ordered Hf0.5Zr0.5O2 (Pc, no. 7), complex formed by substitutional magnesium on the hafnium site and substitutional carbon on the oxygen site (Mg(Hf)–C(O)), polar orthorhombic phase, Hf and Zr in alternate (001) planes, charge -1, spin 1/2, on the O site with 2 Hf and 1 Zr at a mean 2.11 Å, about C1 symmetry, nucleus: Hf with 6 O at 2.10 to 2.38 Å and 1 C at 2.21 Å, 2.21 Å from the atom with the most spin by DD-PBE0 on HSE06 geometries (remark: the isotropic part lacks core polarization) => isotropic component of the ¹⁷⁷Hf hyperfine tensor 102 MHz, axial part (A∥ − A_iso)/2 of the ¹⁷⁷Hf hyperfine tensor 8.35 MHz
a-InGaZnO (In:Ga:Zn = 2:1:3), Zn atom (bonded to 4 O; 3.35 Å from the defect) at an O vacancy holding two H (charge +2; as one H on metal and a hydroxyl; the missing O was bonded to 4 In; nearest metals In at 2.2 Å, In at 2.2 Å, In at 2.5 Å, Zn at 3.0 Å and In at 3.1 Å) by HSE06 on r²SCAN geometries (remark: such values missed their lab check; a learned potential made the glass; includes a lasting rearrangement of the glass) => electric quadrupole interaction constant C_Q(⁶⁷Zn) 20.5 MHz
aqueous oxidation of the Si-Si bond of Si(OH)3-SiH2BH3⁻ (a cluster model of boron-doped silicon) by HO2⁻, microsolvated by 3 additional H2O, c(etchant) = 1 mol/L, oxidation in multiple steps by r²SCAN-D4/SMD//B3LYP-D4 (remark: this method missed its lab check; the change with temperature is unreliable; continuum solvation is poor at so high a charge) => per-bond log10 TST rate (rate in s⁻¹) for 1 M etchant at T = 80 °C 4.0
corundum (Al2O3), complex formed by substitutional calcium on the aluminum site and substitutional carbon on the aluminum site (Ca(Al)–C(Al)), global-minimum configuration found for each charge state by DFT-r2SCAN (remark: not checked against measurements) => (-/2-) defect level above the top of the valence band 4.49 eV, pressure coefficient of ε(-1/-2) − EV 14 meV/GPa, pressure derivative of the (-1/-2) level depth below the conduction-band minimum 36 meV/GPa
ferroelectric o-phase (Pca21) ZrO2 (001) layer between two grounded Mo (110) contacts, abrupt single-domain model, 10 cation planes across the film, bcc Mo lattice-matched to the film by strain, cubic fluorite as the polarization reference by TASK on r²SCAN+rVV10 geometries (remark: the same calculation in r2SCAN+rVV10 missed its lab check; includes any change in the interface's bonding) => ΔΦB for electrons (P away from electrode − P toward electrode) 0.02 eV
F/a-HfO2 at 6.7 F atoms nm⁻², surface Hf atom (bonded to 4 O and 2 F, and to Cl of the adsorbate; 3.3 Å below the adsorbate-free surface's top heavy atom) beside reacted SiCl4 (split into Cl3Si (on O) and Cl (on Hf)), 0.84 nm⁻² coverage by r²SCAN on r²SCAN+rVV10 geometries (remark: one small patch, and a learned potential made the glass; the surface is metastable, as it has a lower form; other products may be lower) => Q_Bader of Hf (ground state) 2.67 e, final-state partial charge on Hf from Bader analysis, including the charge of the core hole 2.81 e
monoclinic ZrO2, complex formed by hydrogen at an interstitial site and substitutional tantalum on the zirconium site (H(i)–Ta(Zr)), charge -1, spin 1/2, about C1 symmetry, nucleus: Ta with 1 H at 1.81 Å and 7 O at 2.07 to 2.32 Å, part of the defect and with the most spin by PBEsol on HSE06 geometries => Voronoi spin population of the atom 0.486 electrons
clean Ge(111)-(2×2) with adatoms, reaction Sb(CH3)3(g) → Sb(CH3)2* + CH3* (dissociative adsorption; Sb(CH3)2 goes to the Ge adatom and CH3 to the Ge rest atom) at an adatom and the nearest rest atom (bare Ge and bare Ge), 1.66 nm² supercell by rev-vdW-DF2//r²SCAN+rVV10 (remark: not checked against measurements) => reactant adsorption energy (negative if bound) -0.58 eV, product energy referenced to the separated reactants -1.28 eV
3C-SiC (F-43m) with V on 6.25% of the Si sites (3.0×10²¹ cm⁻³), periodic array of neutral dopants, at the undoped r2SCAN lattice, site symmetry -42m, no spin-orbit coupling by TASK on r²SCAN geometries (remark: not checked against measurements; another form is close in energy, and other methods may prefer it) => total magnetic moment per dopant 1 μ_B, on-site magnetic moment of vanadium 1.09 μ_B, magnetic moment on the atoms neighboring V -0.16 μ_B
adsorbed gold atom on freestanding single-layer WSe2 (2H phase) under a biaxial tensile strain of 4% by dielectric-dependent range-separated hybrid r²SCAN (remark: such values missed their lab check) => (+/0) defect level above the top of the valence band 0.50 eV, (+/0) defect level below the bottom of the conduction band 1.45 eV, ε(+1/0) − E_vac -5.35 eV
β-Si3N4(0001) terminated with 6.0 NH2 and 6.0 NH groups per nm², reaction N-H* + SiH2Cl2 → N-SiH2Cl* + HCl (first ligand exchange), 1.50 nm² supercell by HSE06-D3(BJ)//r²SCAN+rVV10 (remark: r2SCAN+rVV10 missed its lab check on barriers; the saddle may be that of another motion) => reverse barrier (largest rise from a minimum to a saddle) 0.45 eV
Pd_5 on clean NiAl(110), lowest-lying isomer found, unreacted with the support by r²SCAN+rVV10 (remark: this method missed its lab check) => per-atom dissociation energy of the supported cluster into isolated adatoms 0.18 eV, Eb/n relative to isolated gas-phase atoms (positive = bound) 4.40 eV, energy to split into supported clusters of 3 and 2 atoms 0.54 eV
Zr–O bond cleavage in Zr(OH)3-OZr(OH)3 (a cluster model of ZrO2) by HF in aqueous solution, 2 additional explicit waters, etchant concentration 1 mol/L, via initial coordination of the entering group to the metal by LC-ωPBE-D3(BJ)/SMD//B3LYP-D4 (remark: this method missed its lab check; includes the metal's uptake of water; the metal may hold too few waters; forms with a further bridge, which can be much lower, were left out) => G(product complex) − G(separated reactants) at 25 °C -53.5 kJ/mol
reaction Ru(CH3)Cp(CO)2* → RuCp(CO)2* + CH3* on Ru(0001) precovered with 7.5 NH per nm², supercell area of 1.59 nm² by rev-vdW-DF2 (remark: the layer has a lower arrangement that the search missed) => Ru-C separation at the saddle point for the dissociating bond 2.56 Å, modulus of the imaginary harmonic frequency of the transition structure on a rigid slab 256 cm^-1, Q_ads^TS (Bader, net) -0.99 e, E_ZPE(TS) − E_ZPE(IS) -0.05 eV
Hf2Si2O5N2 in the amorphous state, reaction Si-O + HBr → Si-Br + H-O of one molecule with one Si-O bond, at one 1.6 Å bond picked for a low transition state and for a low product, with the attacked Si bonded to 3 O and 1 N, and the leaving O to 1 Si and 1 Hf at an angle of 137° to the bond by rev-vdW-DF2 on r²SCAN+rVV10 geometries (remark: not checked against measurements; a learned potential made the glass; other bonds change too; the search is unsure in glasses with a metal) => encounter complex energy relative to the infinitely separated molecule and glass 0.54 eV
P42/nmc-phase HfO2 whose cation sites are 3.12% Be and whose O sites are 1.56% vacant, the vacancies compensating the dopant, film constrained in plane to the (111) net of the polar phase, biaxially strained by -2%, own lowest-energy orientation, alloy modeled by one Hf31BeO63 SQS by DFT-r2SCAN (remark: not checked against measurements; the tetragonal cell is distorted, and is tetragonal only on average) => shortest axis of the pseudocubic unit cell 5.075 Å, intermediate pseudo-cubic cell parameter 5.076 Å, largest pseudocubic lattice parameter 5.137 Å
bare tetragonal W2N(001), of the β-Mo2N type, recoil ejection of N from the surface, kick along the outward normal to the N atom, which has 5 N-W bonds to the surface and is outermost, 1.46 nm² cell at 0 K by r²SCAN+rVV10 on r²SCAN geometries (remark: not checked against measurements) => vertical dissociation energy for removing a neutral nitrogen atom at fixed geometry 8.29 eV
alpha-quartz GeO2 (P3_121, no. 152), substitutional gold on the germanium site (Au(Ge)) by DFT-HSE06 (remark: not converged with the cell's size; spin-orbit coupling matters here, and is left out; less sure for a partly filled d or f shell; the host's gap may be too narrow) => (3+/2+) defect level above the top of the valence band 0.92 eV, (3+/2+) defect level below the bottom of the conduction band 4.66 eV
TiB2 (P6/mmm), interstitial C, another low site, C next to 4 B and 2 Ti, 1.54 Å from the nearest ideal Ti site by DFT-r2SCAN (remark: not checked against measurements) => energy above the r2SCAN most stable configuration, 2-fold B-coordinated C with host B shifted from its lattice positions, ZPE not included 0.10 eV
bimolecular gas-phase exchange ReF6 + Al(C2H5)3 → Re(C2H5)F5 + Al(C2H5)2F by ωB97M-V//ωB97X-D3(BJ) (remark: not checked against measurements; strong spin-orbit coupling is left out) => enthalpy of activation at 298 K (doublet pathway, from separated reactants) 12.4 kJ/mol
thermal ALD of ZrSi2 on Si-terminated ZrSi2(021) (axes c < a < b) from ZrCpCl3, then Si3H8, doses: 10 Pa for 2 s then 100 Pa for 10 s, with 5 s purges by a mean-field microkinetic model on r²SCAN+rVV10//rev-vdW-DF2 (worse than guessing on published processes) (remark: this model missed its lab check; the model has no sink for the precursor's carbon, so any that stays limits growth; no growth of ZrSi2, with solid SiC favoured; that may be false, as this functional puts deposition too far uphill) => net Si gain per ALD cycle at a substrate temperature of 100 °C 0.00 atoms/nm², net Zr gain per ALD cycle at a substrate temperature of 100 °C 0.00 atoms/nm², net Si gain per ALD cycle at a substrate temperature of 200 °C 0.00 atoms/nm², net Zr gain per ALD cycle at a substrate temperature of 200 °C 0.00 atoms/nm², net Si gain per ALD cycle at a substrate temperature of 300 °C 0.00 atoms/nm², net Zr gain per ALD cycle at a substrate temperature of 300 °C 0.00 atoms/nm²
homogeneous gas-phase protolytic reaction between Ta(OH)2Br3 and H2O producing Ta(OH)3Br2 and HBr by ωB97M-V//ωB97X-D3(BJ) (remark: this method missed its lab check on transition metals' reaction enthalpies) => ΔHr(T = 298 K) -6.0 kJ/mol, Gibbs free energy of reaction at 100 °C and 1 bar -9.3 kJ/mol, Gibbs free energy of reaction at 200 °C and 1 bar -10.7 kJ/mol, Gibbs free energy of reaction at 300 °C and 1 bar -12.2 kJ/mol, Gibbs free energy of reaction at 400 °C and 1 bar -13.8 kJ/mol
alpha-SnO (P4/nmm), F on O's site next to interstitial H, charge +2, atom: Sn with 3 O at 2.11 to 2.33 Å and 1 F at 2.48 Å, 2.5 Å from the defect by PBEsol ΔSCF on r²SCAN geometries (remark: such values missed their lab check, which had only other elements) => binding-energy shift of the Sn 3d photoemission peak from its position in the defect-free material 0.55 eV
wurtzite GaN (P63mc), Ir on Ga's site, charge +1, spin 1/2, about Cs symmetry, nucleus: Ga with 4 N at 1.94 to 1.99 Å, 3.25 Å from the atom with the most spin, mean of 2 alike by DFT-HSE06 (remark: the isotropic part lacks core polarization) => isotropic hf interaction constant a of ⁶⁹Ga 43.4 MHz, axial hyperfine coupling constant b of ⁶⁹Ga (with A∥ = a + 2b) 2.91 MHz
amorphous oxide of In and Zn in the atomic ratio 1:2, O atom (bonded to 2 In and 2 Zn; 3.61 Å from the defect) at interstitial H (charge -1; as a hydroxyl; nearest metals Zn at 2.2 Å, In at 2.5 Å, Zn at 2.5 Å, Zn at 2.6 Å and Zn at 2.7 Å) by DFT-r2SCAN (remark: not checked against measurements; a learned potential made the glass; it may ionize in a larger cell; metals trap two of the electrons, and in HSE06 such forms are almost never as stable as charge +1; includes a lasting rearrangement of the glass; without the cell's charged background, about 0.2 eV higher per unit of positive charge; with the core hole its sign may differ) => initial-state O 1s binding energy relative to the average for oxygen in the defect-free film -0.61 eV, O 1s binding energy shift in the initial-state approximation, relative to the same atom without the defect -0.44 eV
bare Au(111), ordered monolayer of the sulfonic acid C6H6O3S (R-SO3H → RSO3* + ½ H2, R = phenyl), 3.92 molecules per nm², 2 per cell by rev-vdW-DF2 (remark: this kind of calculation missed its lab check; without the herringbone reconstruction) => height of the monolayer's topmost atom above that of the uncoated surface, excluding hydrogen atoms 7.2 Å
HfSiO4 (I41/amd), Cu on Si's site by DFT-HSE06 (remark: this method missed its lab check) => max. stable charge state q 1 e, lowest stable net charge -3 e
CuAu-type In0.5Ga0.5As, substitutional niobium on the gallium site (Nb(Ga)), ordered alloy, lowest-energy configuration for each charge state by DFT-HSE06 (remark: not checked against measurements) => formation energy change ΔE_form of the defect in charge state 0 for a -1.5% hydrostatic change in cell volume 47 meV, formation energy change ΔE_form of the defect in charge state 0 for a +1.5% hydrostatic change in cell volume -44 meV, formation energy at -2% (001) biaxial strain relative to the unstrained crystal, q = 0 91 meV, formation energy at +2% (001) biaxial strain relative to the unstrained crystal, q = 0 -92 meV, formation-energy shift for charge state 0 at -1% strain under uniaxial stress along [100] of the tetragonal cell 22 meV, formation-energy shift for charge state 0 at +1% strain under uniaxial stress along [100] of the tetragonal cell -23 meV
bare Ir(111), band of the symmetric C-H stretch of CH3 bonded to Ga (2 modes per cell) at the reacting site after the step GaMe3 → GaMe2* + Me*, 1.0 nm² cell by DFT-PBEsol (remark: the product may have lower forms) => d_avg of the bonds involved in the stretching mode 1.102 Å
As vacancy near the Al2O3/GaAs(001) interface with As termination, 9.4 Å into the GaAs from interface 1, the upper As-terminated (001) face of GaAs against Al2O3, at a site bonded to 4 Ga by DFT-HSE06 (remark: one site in one model; one charge is only metastable; this method missed its lab check) => vertical transition level relative to the valence band maximum of GaAs, q = +2 → +1 0.44 eV, E(q = +1, geometry of q = +2) − E(q = +1, relaxed geometry) 0.73 eV, configuration coordinate displacement ΔQ for the +2/+1 transition 11.2 amu^½ Å
clean Mo(110), C atom (bonded to H and 2 C, and to 2 Mo of the surface; one of 2 alike) of intact adsorbed RuCp2, 0.89 nm⁻² coverage by RPBE ΔSCF on r²SCAN+rVV10 geometries (remark: its lab check passed, but had no case like this; partly dissociated, with a bond stretched by over 18%) => C 1s core-level binding energy relative to EF (calibrated against one experimental peak) 284.18 eV
Ni (Fm-3m, no. 225), under [100] uniaxial tensile stress by DFT-PBEsol => transverse strain along [010] at 1% tensile strain -0.4 %, transverse strain along [010] at 2.5% tensile strain -0.9 %, transverse strain along [010] at 5% tensile strain -1.6 %, transverse strain along [010] at 7.5% tensile strain -2.2 %, transverse strain along [010] at 10% tensile strain -2.8 %, transverse strain along [010] at 12.5% tensile strain -3.3 %